Computed values

Q: What does RPBE on r²SCAN+rVV10 geometries give for one Sc adatom on free-standing monolayer h-BN carrying a single Stone-Wales defect (remark: not checked against measurements; a trap on the path costs more to leave; from below, a trap on the path costs more to leave; the highest hop lies on one face, not in the crossing)?
A: The energy barrier for penetration through the sheet from above, measured from the landing site is 3.09 eV and the energy barrier for penetration through the sheet from below, measured from the landing site is 0.39 eV.